DFT results

When off-center Cl on Al's site in Al6Re [Cmcm] (the 8f Al site) is calculated with RPBE + defect scattering theory (remark: not checked against measurements; only the initial slope, as a whole at.% may add far less; only metastable, as the same atoms are lower as a pair), the average residual resistivity per at.% over crystal directions, dilute limit is 89.1 μΩ cm per at.%.